First-principles data

[optB88-vdW] W3Mo2S5Se5 [Cm], ultrathin sheet, 1 layer (remark: doubtful): electron affinity (EA) = 4.2 eV